DFT results

According to rev-vdW-DF2, an adlayer of CN on Ni-terminated δ-Ni2Si(100) (axes b < a < c) (1.05 nm² cell) has a Φ at 6.7 adsorbates per nm² of 7.22 eV, a mean Bader charge per adsorbate at 6.7 per nm² of -0.62 e, a Φ at 7.6 adsorbates per nm² of 7.07 eV and a mean Bader charge per adsorbate at 7.6 per nm² of -0.67 e. At the ωB97M-V/SMD//B3LYP-D4 level, the aqueous cleavage of the Si-O bond of SiF3-OSO2OH (a cluster model of SiO2 in sulfuric acid) by OH⁻ (microsolvated by 3 extra waters, 1 mol/L etchant, associative route) (remark: this method missed its lab check; the change with temperature is unreliable) shows a free energy of activation ΔG_act (80 °C, max. rise from reactants or any prior minimum) of 21.3 kJ/mol and a per-bond log10 TST rate (rate in s⁻¹) for 1 M etchant at T = 80 °C of 9.7. At the r2SCAN+rVV10//rev-vdW-DF2 level, the SiH2I* → SiH2* + I* step on the Si-terminated IrSi(011) slab (axes b < a < c) (remark: the same calculation in rev-vdW-DF2 missed its lab check) shows a transition-state energy relative to the adsorbed reactant of 0.12 eV. At the PBEsol (partly with r2SCAN force constants) + T-matrix and Boltzmann transport level, F at the As position (F_As) in InAs (zero net charge, vacancy-interstitial-type complex with fluorine off-center, concentration 1x10^20 cm^-3) (remark: the same calculation in r2SCAN missed its lab check; the host's gap nearly or wholly closes in this functional; rough, as an atom is too loosely held to be harmonic) shows a suppression of the phonon thermal conductivity at 300 K of 64 % and an additional thermal resistivity at 300 K of 84 m K/kW. At the transition-state theory on ωB97M-V//r2SCAN+rVV10 level, dicarbonyl(cyclopentadienyl)(ethyl)ruthenium adsorbed on model SiOCH: methylated a-SiO2, 2.8 Si-CH3 nm⁻², 1.4 OH nm⁻² (1.45 nm² periodic slab, gas held at 10 Pa) (remark: not checked against measurements; one patch of a glass that a learned potential made; the slab may have a lower form) shows a log10 of the fractional coverage of physisorbed or chemisorbed intact molecules in equilibrium with the gas at 250 °C, not counting reactions of -7.8. According to r2SCAN+rVV10, a single Ti adatom on Ti(0001) (remark: this method missed its lab check on barriers) has an Ed (hopping, easiest direction) of 0.262 eV. At the HSE06 on r2SCAN geometries level, an O atom (neighbours Ga at 1.95 Å (which has 4 O), Zn at 2.09 Å (4 O), In at 2.13 Å (5 O), In at 2.28 Å (6 O); 2.47 Å from the defect) at an O vacancy (charge +2; the missing O was bonded to 3 In; nearest metals In at 2.2 Å, In at 2.9 Å, In at 3.0 Å, Zn at 3.1 Å and Ga at 3.6 Å) in In-Ga-Zn oxide (amorphous, 2:1:2 metal atomic ratio) (remark: such values missed their lab check; a learned potential made the glass) shows a ¹⁷O NMR quadrupolar coupling parameter C_Q of 2.60 MHz and a quadrupole asymmetry parameter η of 0.88. According to transition-state theory on r2SCAN+rVV10, one HCl molecule in amorphous carbon-doped silicon oxide (SiCOH) with a methyl/Si molar ratio of unity (represented by Si22C22O33H66) (bottleneck geometry for a single cell: centre to nearest atom of the empty glass 1.96 Å, shortest guest–glass separation H···O 1.68 Å) (remark: not checked against measurements; the glass is a bond-switching model; one of the path's saddles is unconfirmed, so the barrier may be too low; a lower path may be missing; uncertain by an order of magnitude or more; a real film may be far more permeable) has a log10 of that cell's dilute-gas permeability in mol/(m s Pa) at 200 °C of -16.0 and a log10 of that cell's dilute-gas permeability in mol/(m s Pa) at 400 °C of -15.8. According to TASK, V_O–Se complex near the a-SiO2/a-InGaZnO4 interface, model 2 (d_int = 1.2 Å (in a-InGaZnO4, from interface #1)) (remark: one site in one model; a metastable level in HSE06; the glass itself may hold the carrier; includes a wider rearrangement of the stack; the same calculation in HSE06 missed its lab check) has a thermodynamic charge-state transition energy (+1/0) measured from the valence band top of amorphous InGaZnO4 of 0.19 eV. At the optB88-vdW//r2SCAN+rVV10 level, the reaction MoO2Br2 → MoO2Br* + Br* at a full inhibitor layer of butanethiol (bound by BuSH → C4H9S* + ½ H2; 5.6 per nm²), less one molecule per cell, on clean TiN (100) facet (A = 1.78 nm² per cell) (remark: not checked against measurements; other bonds change too; the inhibitors move aside, over an unknown barrier; the reference layer relaxed to a lower form) shows a ΔEr for forming the adsorbed products from the non-interacting reactants of -2.09 eV. At the r2SCAN+rVV10 on r2SCAN geometries level, an additional molybdenum atom in the amorphous GeSe2 matrix (q = 0, mean over supercells) (remark: not checked against measurements; a learned potential made the glass; an electronic state is unsure; the guest binds to a flaw of the glass in some cells; a lower path may be missing; a saddle is unconfirmed) shows an Em (10 Å, from lowest-energy site) of 3.32 eV. At the DFT (r2SCAN) level, Zn on In's site next to interstitial H in bixbyite In2O3 (Ia-3) (charge 0, C1 symmetry, local vibrational mode: the 3rd highest of 3, a bend or wag of H across its bond to O) shows a H→D isotope shift of the defect's harmonic vibrational frequency of -271.3 1/cm, a harmonic frequency ratio r = ω(H)/ω(D) for deuterium substitution of the defect's hydrogen of 1.380 and a ¹⁶O → ¹⁸O isotope shift of the harmonic frequency for an O atom 1.01 Å from the defect H atom of -1.5 1/cm.